First-principles data

| Formula | Space group | Case | Theory | Remark | E_surf [J/m^2] |
|---|---|---|---|---|---|
| monoclinic Ga3Al2P5 (100) surface | C2 | 12.9 Å film | LDA | doubtful: it includes the strain energy of another functional's geometry | 1.51 |
| VW2 | I4/mmm | (001) surface, 18.5 Å film | r2SCAN+rVV10+SOC | - | 4.85 |
| LiAuP2 | C2/m | (010) surface, 11.3 Å film | PET-OMat-S (machine-learned potential) | - | 0.65 |
| monoclinic ScSeS (110) surface | C2/m | 14.5 Å film | r2SCAN+SOC | doubtful: it includes the strain energy of another functional's geometry | 0.82 |
| Li2BaGeO4 | I-42m | (100) surface, 5.4 Å film | HSE06 | - | 0.70 |
| hexagonal ScTi2Zn6 (10-10) surface | P6/mmm | 6.4 Å film | PET-MAD-S 1.6 (machine-learned potential) | - | 1.73 |
| Zr5GaSn2 | I4/mcm | (101) surface, 12.2 Å film | r2SCAN+SOC | doubtful: it includes the strain energy of another functional's geometry | 1.66 |
| tetragonal CaMnIrGe2 (100) surface | I-4m2 | 4.0 Å film | r2SCAN | - | 1.21 |
| tetragonal Mg5NiZn4 (110) surface | P4/mmm | 4.5 Å film | WC | doubtful: it includes the strain energy of another functional's geometry | 1.06 |
| cubic Cs2ThI6 (111) surface | Fm-3m | 20.6 Å film | r2SCAN | - | 0.05 |
| tetragonal AcZnPO (100) surface | P4/nmm | 10.2 Å film | HSE06 | - | 0.90 |
| tetragonal Cu2ZnCl4 (101) surface | I-42m | 9.5 Å film | PBEsol | - | 0.10 |